Task: estimate the PBEsol result for SrAgSi [P-6m2].
Answer: magnetization M 0.0 μB per atom

Q: What does the study of a defect (r²SCAN+rVV10, against HSE06's band edges) give for hydrogen in an interstitial position ($\mathrm{H_{i}}$) in beryllium telluride (BeTe) [P6$_{3}$mc]?
A: The mid-gap defect formation energy in the most favourable chemical-potential limit is 1.69 eV.

Task: estimate the G0W0@r²SCAN (with r²SCAN's spin-orbit coupling added) result for SrCdS$_{2}$ [R-3m].
Answer: smallest direct bandgap in single-shot GW (G₀W₀) with spin–orbit effects 3.63 eV and theoretical G0W0+SOC direct–fundamental gap difference 0.09 eV

Task: estimate the r²SCAN+rVV10 result for the (114) facet of germanium disulfide (GeS$_{2}$) [I2$_{1}$2$_{1}$2$_{1}$].
Answer: surface energy per unit area 0.5 J/m2